According to r2SCAN, an O atom (bonded to 1 In, 2 Ga and 1 Zn; 3.37 Å from the defect) at interstitial H (charge -1; as a hydroxyl; nearest metals Zn at 2.4 Å, In at 2.6 Å, In at 2.6 Å, Zn at 2.8 Å and In at 3.2 Å) in amorphous-phase InGaZnO₄ (remark: such values missed their lab check; a learned potential made the glass; it may ionize in a larger cell; metals trap two of the electrons, and in HSE06 such forms are almost never as stable as charge +1; includes a lasting rearrangement of the glass) has a ¹⁷O QCC (C_Q) of 3.73 MHz and an EFG asymmetry parameter η of 0.58.